First-principles data

HSE06 (relaxed in HSE06) predicts that F on O's site in amorphous InGaZnO4 (at an O site originally bonded to Ga at 2.02 Å, In at 2.11 Å, In at 2.16 Å, In at 2.29 Å) (remark: a learned potential made the glass; not checked against measurements; one site in one model) has a Fermi level, counted upwards from the conduction band minimum, at which the ion takes two electrons and parts into a neutral O vacancy and a distant ion (charge +1) of 0.59 eV. DFT-HSE06 gives Ga on Zr's site next to Nb on Zr's site in monoclinic ZrO2 (P21/c) (charge -1, spin 1/2, about C1 symmetry, nucleus: Zr with 7 O at 2.06 to 2.27 Å, 3.43 Å from the atom with the most spin) (remark: hardly checked against measurements for such a metal; the isotropic part is numerically unsure by about 3 MHz; the isotropic part lacks core polarization) a ⁹¹Zr hyperfine interaction tensor eigenvalue closest to zero of -10.6 MHz, a ⁹¹Zr principal hyperfine coupling constant of intermediate magnitude of -11.8 MHz and a largest-magnitude principal value of the ⁹¹Zr hyperfine tensor of -12.8 MHz. r2SCAN on r2SCAN+rVV10 geometries predicts that a surface Ge atom (bonded to H, Si and Ge, and to Mo of the adsorbate; 1.4 Å below the adsorbate-free surface's top heavy atom) beside reacted MoF6 (split into F5Mo (on Ge) and F (on Si)) on (100) surface of Si₀.₅Ge₀.₅ with each dimer capped by OH at silicon and H at germanium, the groups alternating sides along the row (θ = 0.82 nm⁻²) (remark: one random arrangement of the alloy; other products may be lower; less sure, as electrons probably drifted into a level that the hole pulls down) has an atoms-in-molecules (AIM) charge on Ge with the core vacancy present and its charge counted of -0.11 e. PBEsol on rescaled r2SCAN geometries predicts that Si on one Mo site paired with F displaced from the center of a second, vacant Mo site in cubic Mo (Im3̄m) (supercell of 108 sites, pair distance 4.64 Å, ideal sites 4.46 Å apart, 1 shared host neighbour, F with 5 neighbouring Mo) (remark: the same calculation in r2SCAN missed its lab check on indium's pairs in Cu and Ag; may include binding to the vacancy beside F; may not be converged with the k-mesh) has a binding energy (positive for attraction) of -0.018 eV. DD-PBE0 on r2SCAN geometries gives an extra La atom in amorphous Si4O5N2 (Fermi level at mid-gap) (remark: not checked against measurements; a learned potential made the glass) a preferred charge state of 1 e. r2SCAN-D4/SMD//B3LYP-D4 predicts that the wet chemical oxidation of the Zn-Te bond in ZnTe (cluster model Zn(OH)(H₂O)₂-TeH) by aqueous Br₂ (extra explicit H2O: 3, etchant: 1 mol/L, reaction type: multistep oxidation) (remark: this method missed its lab check; includes the metal's uptake of water; the metal may hold too few waters) has a ΔG(separated reactants → reactant complex) at 25 °C of -3.2 kJ/mol, a relative Gibbs energy of TS1 (Te-Br formation, 25 °C, separated reactants taken as zero) of 2.8 kJ/mol, a relative free energy of intermediate 1 from the separated reactants, bond intact and no new group except water on the metal, 25 °C of -109.1 kJ/mol, a ΔG_INT2 vs. infinitely separated reactants, intact bond and no new non-aqua ligand at the metal after oxidant scission, 25 °C of -133.9 kJ/mol and a Gibbs energy of the third intermediate relative to the separated reactants (with the bond whole and no new group other than water on the metal after the oxidant has split, 25 °C) of -185.5 kJ/mol. DFT-r2SCAN gives a Zn atom (bonded to 4 O; 3.87 Å from the defect) at an O vacancy (charge 0; the missing O was bonded to 2 Ga and 1 Zn; nearest metals Ga at 1.5 Å, Ga at 1.7 Å, Zn at 2.5 Å, Ga at 3.5 Å and Ga at 3.8 Å) in amorphous Ga-Zn oxide (Ga:Zn = 1:1) (remark: such values missed their lab check; a learned potential made the glass) a C_Q (e²qQ/h) of ⁶⁷Zn of 26.0 MHz and an EFG tensor asymmetry of 0.56. r2SCAN+rVV10 predicts that the band of the antisymmetric Hf-O stretch of OH bonded to Hf (mixed with the motion of the slab's own bonds; one mode per cell) at the reacting site before the step O-H* + O-Hf(OH)3* → (O)2Hf(OH)2* + H2O (earlier: HfCl4 binds at O-H and loses Cl as HCl, then H2O replaces the grafted group's Cl with OH, releasing HCl (three times)) on a-SiO₂ (4.1 OH/nm²) (in-plane cell area of 1.5 nm²) (remark: not checked against measurements; one small patch, and a learned potential made the glass; less sure, as it couples to atoms that were held) has an infrared intensity I⊥ (per cell, field perpendicular to the surface plane) of 32 km/mol. RPBE predicts that an ordered alloy with Te on 1 of 8 P sites in InP (F-43m) (neutral In8P7Te cell of symmetry F-43m) has an average lattice constant a (per host unit cell) of 6.151 Å. DFT-r2SCAN gives a Zn atom (bonded to 3 O and 1 H; to 4 O without the defect; 1.66 Å from the defect) at an O vacancy holding one H (charge -1; as H on metal; the missing O was bonded to 1 In, 1 Ga and 2 Zn; nearest metals Ga at 1.8 Å, Zn at 1.8 Å, In at 2.4 Å, Zn at 2.4 Å and Ga at 2.6 Å) in amorphous In-Ga-Zn-O (In:Ga:Zn = 3:2:1) (remark: such values missed their lab check; a learned potential made the glass; it may ionize in a larger cell; metals trap two of the electrons, and in HSE06 such forms are almost never as stable as charge +1; the sign means little, as η is near 1) a C_Q (e²qQ/h) of ⁶⁷Zn of 16.5 MHz and an EFG tensor asymmetry of 0.90. r2SCAN-D4/SMD//B3LYP-D4 gives the aqueous TaO(OH)₂-OTaO(OH)₂ + HF₂⁻ reaction (Ta–O cleavage, Ta₂O₅ cluster model) (3 additional explicit waters, etchant concentration 1 mol/L, via initial coordination of the entering group to the metal) (remark: this method missed its lab check; the metal has fewer neighbors than in many solids, so may react far more easily than its film; the metal may hold too few waters; ωB97M-V's barriers on metals are below measured ones; forms with a further bridge, which can be much lower, were left out) a Gibbs energy of activation at 25 °C taken as the largest increase from the reactants or any preceding minimum of 60.8 kJ/mol and a log10 of the reaction rate per bond in 1/s from the Eyring equation at 25 °C with 1 M etchant of 2.1. r2SCAN ΔSCF on r2SCAN+rVV10 geometries gives a C atom (bonded to 2 H and 2 C; C-C 1.53 to 1.54 Å) of intact adsorbed BuPO3H2 on amorphous Al2O3 with 7.2 OH per nm² (coverage 0.45 per nm²) (remark: its lab check passed, but had no case like this; one small patch, and a learned potential made the glass; the surface is metastable, as it has a lower form) a binding energy Eb of the carbon 1s level with respect to the vacuum level of the surface without adsorbates (calibrated to one measured line) of 290.55 eV.